Computed values

Q: What does r2SCAN give for wz-AlN:Ca,Si with 16.7% Ca and 16.7% Si as percentages of all cation sites (biaxially strained (-1%) (0001) film, single Al32Ca8Si8N48 SQS, coherent polarization reversal through the layered hexagonal phase) (remark: not checked against measurements)?
A: The polarization reversal barrier is 532.7 meV per formula unit, the E_reversed − E_initial (dopants fixed in place) is -9.0 meV per formula unit and the switched charge density along c divided by two (Ps) is 131.5 μC cm⁻².

Q: What does r2SCAN+rVV10 give for the polar Pca2₁ phase of Hf0.5Zr0.5O2 with 12.5 cat.% La and 6.25 cat.% Mo (σ = 0, Hf13Zr13La4Mo2O64 SQS (one configuration), homogeneous P reversal through P4_2/nmc) (remark: not checked against measurements; probably an upper bound)?
A: The polarization reversal barrier is 12.0 meV per formula unit.

Q: What does LDA give for ZnO (wurtzite), Ce content 2.08% of cation sites, compensating cation vacancies 2.08% of cation sites (zero stress, single Zn46CeO48 SQS, homogeneous polarization switching via the nonpolar h-BN-like phase) (remark: not checked against measurements)?
A: The polarization reversal barrier is 125.4 meV per formula unit, the E_reversed − E_initial (dopants fixed in place) is -0.1 meV per formula unit and the switched charge density along c divided by two (Ps) is 91.5 μC cm⁻².

Q: What does r2SCAN give for aluminum-doped Hf0.5Zr0.5O2 in the polar Pca2_1 phase, Al on 6.25% of cation sites with compensating V_O on 1.56% of O sites (ε = +1% (biaxial), (001) film, Hf15Zr15Al2O63 SQS supercell, uniform P reversal, oxygen moving across the cation planes via a Pbcm structure) (remark: not checked against measurements)?
A: The polarization reversal barrier is 174.0 meV per formula unit, the E_reversed − E_initial (dopants fixed in place) is 10.6 meV per formula unit and the switched charge density along c divided by two (Ps) is 76.1 μC cm⁻².

Q: What does HSE06 on r2SCAN+rVV10 geometries give for ZnO (wurtzite), La content 12.5% of cation sites, compensating cation vacancies 6.25% of cation sites (zero stress, single Zn39La6O48 SQS, lowest-energy unconstrained switching path found, 48 f.u. reversed) (remark: not checked against measurements)?
A: The polarization reversal barrier is 50.9 meV per formula unit.

Task: estimate the r2SCAN result for beryllium-doped HfO2 in the polar Pca2_1 phase, Be on 3.12% of cation sites with compensating V_O on 1.56% of O sites ((111) film under 0% biaxial strain, one quasirandom Hf31BeO63 supercell, lowest of the unconstrained polarization-reversal paths found, 32 f.u. reversed) (remark: not checked against measurements).
Answer: polarization reversal barrier 45.9 meV per formula unit

Q: What does LDA give for the polar Pca2₁ phase of ZrO2 with 6.25 cat.% Y and 3.12 cat.% W (zero stress, single Zr29Y2WO64 SQS, lowest-energy unconstrained switching path found, 32 f.u. reversed) (remark: not checked against measurements)?
A: The polarization reversal barrier is 23.3 meV per formula unit.

Q: What does PBEsol give for wurtzite Zn0.67Mg0.33O with 4.17% of the anions replaced by Se (zero stress, single Zn32Mg16O46Se2 SQS, homogeneous polarization switching via the nonpolar h-BN-like phase) (remark: not checked against measurements)?
A: The polarization reversal barrier is 84.8 meV per formula unit, the E_reversed − E_initial (dopants fixed in place) is 9.6 meV per formula unit and the switched charge density along c divided by two (Ps) is 79.8 μC cm⁻².

Q: What does r2SCAN give for strontium-doped Hf0.5Zr0.5O2 in the polar Pca2_1 phase, Sr on 6.25% of cation sites with compensating V_O on 3.12% of O sites ((111) film under -2% biaxial strain, one quasirandom Hf15Zr15Sr2O62 supercell, lowest of the unconstrained polarization-reversal paths found, 32 f.u. reversed) (remark: not checked against measurements; the path passes a structure below both polar states)?
A: The polarization reversal barrier is 23.3 meV per formula unit.

Task: estimate the PBEsol result for wz-GaN:Zn,Ti with 16.7% Zn and 16.7% Ti as percentages of all cation sites ((0001) film under +2% biaxial strain, one quasirandom Ga32Zn8Ti8N48 supercell, lowest of the unconstrained polarization-reversal paths found, 48 f.u. reversed) (remark: not checked against measurements).
Answer: polarization reversal barrier 82.4 meV per formula unit

Task: estimate the HSE06 on r2SCAN+rVV10 geometries result for magnesium-doped HfO2 in the polar Pca2_1 phase, Mg on 6.25% of cation sites with compensating V_O on 3.12% of O sites (-2% biaxially strained (001) film, disorder represented by a single Hf30Mg2O62 SQS, concerted polarization flip along the tetragonal pathway) (remark: not checked against measurements; the tetragonal structure is distorted).
Answer: polarization reversal barrier 42.8 meV per formula unit

Task: estimate the HSE06 on r2SCAN+rVV10 geometries result for wz-AlN:Be,Zr with 4.17% Be and 4.17% Zr as percentages of all cation sites (zero stress, single Al44Be2Zr2N48 SQS, homogeneous polarization switching via the nonpolar h-BN-like phase) (remark: not checked against measurements).
Answer: polarization reversal barrier 199.8 meV per formula unit

Task: estimate the LDA result for the polar Pca2₁ phase of HfO2 with 3.12 cat.% Mg and 6.25 cat.% Nb (zero stress, single Hf29Nb2MgO64 SQS, lowest-energy unconstrained switching path found, 32 f.u. reversed) (remark: not checked against measurements).
Answer: polarization reversal barrier 54.0 meV per formula unit

Q: What does PBEsol give for wz-GaN:Ca,Sn with 25% Ca and 25% Sn as percentages of all cation sites (zero stress, single Ga24Ca12Sn12N48 SQS, homogeneous polarization switching via the nonpolar h-BN-like phase) (remark: not checked against measurements)?
A: The polarization reversal barrier is 213.9 meV per formula unit and the E_reversed − E_initial (dopants fixed in place) is 2.4 meV per formula unit.